BaPd2O3 (No. 65)
functional: rMS-RPBEl
calculated band gap E_g: 0.0 eV

Ba6SnO8 (No. 225)
functional: evGW@r2SCAN
calculated band gap E_g: 3.0 eV

Mg4Sn3GeAs8 (No. 1), +1% [001] uniaxial strain
functional: LC-ωPBE
calculated band gap E_g: 5.8 eV

Zn3SSeTe (Imm2), +1.5% uniaxial strain along [010]
functional: HSE06@PBE
calculated band gap E_g: 1.9 eV

Ba2PbBr3I3 (No. 190)
functional: hybrid DFT (HSE06)
calculated band gap E_g: 3.0 eV

C26H28N4O2 (No. 14), pressurized to 1 GPa
functional: GW (G0W0@PBE)
calculated band gap E_g: 3.3 eV

MgZnC (P-43m)
functional: DFT (r2SCAN)
calculated band gap E_g: 1.3 eV

Si5Ge6C (No. 6), pressurized to 6 GPa
functional: GFN1-xTB (tight binding)
calculated band gap E_g: 0.0 eV

BeZn4Se2Te3 (No. 160)
functional: rMS-RPBEl
calculated band gap E_g: 1.0 eV

Li2HPSe4 (No. 1)
functional: LC-ωPBE
calculated band gap E_g: 7.7 eV

Hf2Zr2S7Se (No. 156), +2% [0001] uniaxial strain
functional: mTASK
calculated band gap E_g: 1.3 eV

InGaWO6 (No. 163), -1.5% [0001] uniaxial strain
functional: hybrid DFT (HSE06)
calculated band gap E_g: 4.1 eV

InCl3, isolated sheet
functional: HSEsol
calculated band gap E_g: 5.3 eV

ZrNbFe2Ir2Ga2 (No. 115)
functional: DFT (r2SCAN)
calculated band gap E_g: 0.0 eV

PtCo2PdNi4 (No. 47), -0.5% [100] uniaxial strain
functional: DFT (PBEsol)
calculated band gap E_g: 0.0 eV

AlB6P7 (No. 146)
functional: r2SCANh
calculated band gap E_g: 2.0 eV

NaZnI3 (C2/m)
functional: hybrid DFT (HSE06)
calculated band gap E_g: 3.5 eV

InAl5N5Sb (No. 156)
functional: rSCAN
calculated band gap E_g: 0.0 eV

Rb2GeClBr5 (No. 107), (001)-plane biaxial strain: +2.4%
functional: DFT (r2SCAN)
calculated band gap E_g: 1.3 eV

K4NiPdTe4 (No. 12)
functional: r2SCAN50
calculated band gap E_g: 2.9 eV

Mg3CdF8 (Cmmm), +1.5% biaxial strain in the (100) plane
functional: HSE06@PBE
calculated band gap E_g: 7.0 eV

Hf3Ru4Zn (No. 166)
functional: DFT (LDA)
calculated band gap E_g: 0.0 eV

C6H5NO3 (No. 11), pressurized to 2 GPa
functional: HSE06+D3
calculated band gap E_g: 3.7 eV

Mo3Co3Pt2 (No. 25)
functional: MN15-L
calculated band gap E_g: 0.0 eV